| Formula | Space group | Theory | Result |
|---|---|---|---|
| Ca3V2O8 | C2/m | r2SCAN | electron density of states mass 3.8 m_e; effective density of conduction states at 300 K 1.8e+20 per cm³; distance to the next conduction band 0.28 eV; hole mass 3.2 m_e; hole density of states mass 5.5 m_e; effective density of valence states at 300 K 3.2e+20 per cm³ |
| rhombohedral Li4DyY3S8 | R-3m, rhombohedral | r2SCAN | electron density of states mass 1.1 m_e; effective density of conduction states at 300 K 2.9e+19 per cm³; distance to the next conduction band 0.00 eV; hole mass 0.97 m_e; hole density of states mass 2.7 m_e; effective density of valence states at 300 K 1.1e+20 per cm³ |
| orthorhombic Sr2NpO4 | Pbam, orthorhombic | r2SCAN | electron density of states mass 7.1 m_e; effective density of conduction states at 300 K 4.7e+20 per cm³; distance to the next conduction band of its spin 0.00 eV; distance to the conduction bottom of the other spin 0.56 eV; hole mass 11 m_e; hole density of states mass 6.6 m_e |
| Na2CeNpCl8 | P-1 | r2SCAN+U | electron density of states mass 11 m_e; effective density of conduction states at 300 K 8.7e+20 per cm³; distance to the next conduction band of its spin 0.00 eV; distance to the conduction bottom of the other spin 0.86 eV; hole mass 42 m_e; hole density of states mass 11 m_e |
| Sr2P2S6 | P21/c | r2SCAN | electron density of states mass 2.5 m_e; effective density of conduction states at 300 K 9.7e+19 per cm³; distance to the next conduction band 0.05 eV; hole mass 2.3 m_e; hole density of states mass 3.6 m_e; effective density of valence states at 300 K 1.7e+20 per cm³ |
| rhombohedral KInSbH | R3m, rhombohedral | r2SCAN+rVV10 | electron density of states mass 0.14 m_e; effective density of conduction states at 300 K 1.2e+18 per cm³; distance to the next conduction band 2.10 eV; hole mass 0.45 m_e; hole density of states mass 2.1 m_e; effective density of valence states at 300 K 7.9e+19 per cm³ |
| monoclinic BaHI3O9 | P21/c, monoclinic | r2SCAN | electron density of states mass 2.6 m_e; effective density of conduction states at 300 K 1.1e+20 per cm³; distance to the next conduction band 0.03 eV; hole mass 4.9 m_e; hole density of states mass 5.7 m_e; effective density of valence states at 300 K 3.4e+20 per cm³ |
| rhombohedral K2Ta4O11 | R-3c, rhombohedral | r2SCAN | electron density of states mass 5.7 m_e; effective density of conduction states at 300 K 3.4e+20 per cm³; distance to the next conduction band 0.05 eV; hole mass 2.8 m_e; hole density of states mass 4.4 m_e; effective density of valence states at 300 K 2.3e+20 per cm³ |
| monoclinic MnAl2Cl8 | C2/c, monoclinic | r2SCAN+U+rVV10 | electron density of states mass 21 m_e; effective density of conduction states at 300 K 2.4e+21 per cm³; distance to the next conduction band of its spin 0.02 eV; hole mass 16 m_e; hole density of states mass 7.8 m_e; effective density of valence states at 300 K 5.5e+20 per cm³ |
| tetragonal Sr2SeO5 | I4mm, tetragonal | r2SCAN | electron density of states mass 0.62 m_e; effective density of conduction states at 300 K 1.2e+19 per cm³; distance to the next conduction band 2.48 eV; hole mass 2.7 m_e; hole density of states mass 3.1 m_e; effective density of valence states at 300 K 1.4e+20 per cm³ |
| Ca7SiN6 | Pbcn | r2SCAN | electron density of states mass 0.46 m_e; effective density of conduction states at 300 K 7.8e+18 per cm³; distance to the next conduction band 0.40 eV; hole mass 3.4 m_e; hole density of states mass 4.0 m_e; effective density of valence states at 300 K 2e+20 per cm³ |
| tetragonal RbBa2Ni2F11 | I4/mmm, tetragonal | r2SCAN+U | electron density of states mass 7.9 m_e; effective density of conduction states at 300 K 5.6e+20 per cm³; distance to the next conduction band of its spin 0.00 eV; hole mass 16 m_e; hole density of states mass 9.2 m_e; effective density of valence states at 300 K 7e+20 per cm³ |